Computed values

vdW-DF predicts that Li2TaNbO6 (C2/c) (remark: doubtful: it includes the strain energy of another functional's geometry) has an energy relative to the ordered C2 structure of -0.153 meV/atom. r²SCAN predicts that ordered NbAs0.25P0.75 (P1, No. 1) (remark: doubtful: it includes the strain energy of another functional's geometry) has an energy relative to the ordered C2 structure of -3.206 meV/atom. revPBE predicts that Ti2SiGe3 (C2221) (remark: doubtful: it includes the strain energy of another functional's geometry) has an energy relative to the ordered C2 structure of -5.860 meV/atom. GGA-PBE predicts that TaNbP2 (Imm2) (remark: doubtful: it includes the strain energy of another functional's geometry) has an energy relative to the ordered C2 structure of -0.542 meV/atom. SevenNet-l3i5 (machine-learned potential) gives ordered Hf0.5Zr0.5N (C2/m, No. 12) (R-3m order) an energy relative to the ordered C2 structure of -4.550 meV/atom. HSEsol gives ordered Ta0.25Nb0.75P (P1, No. 1) (Cm order) (remark: doubtful: it includes the strain energy of another functional's geometry) an energy relative to the ordered C2 structure of -0.167 meV/atom. HSE gives TiIrBr6 (C2/c, No. 15) (remark: doubtful: it includes the strain energy of another functional's geometry) an energy relative to the ordered C2 structure of -3.588 meV/atom. r²SCAN gives ordered CdSnAs0.5P1.5 (Fmm2, No. 42) an energy relative to the ordered C2 structure of 24.61 meV/atom. LAK gives ordered AgGaSe0.5S1.5 (P1, No. 1) (P1 order with 50% unlike pairs) (remark: doubtful: it includes the strain energy of another functional's geometry) an energy relative to the ordered C2 structure of 179.1 meV/atom. HSE gives LuScTi2O7 (C2/m, No. 12) (remark: doubtful: it includes the strain energy of another functional's geometry) an energy relative to the ordered C2 structure of -2.702 meV/atom. LAK gives Sc3InGa2N6 (C2/c) (remark: doubtful: it includes the strain energy of another functional's geometry) an energy relative to the ordered C2 structure of -5.539 meV/atom. GGA-PBE gives CdIn2Se2Te2 (Fmm2, No. 42) an energy relative to the ordered C2 structure of 8.123 meV/atom.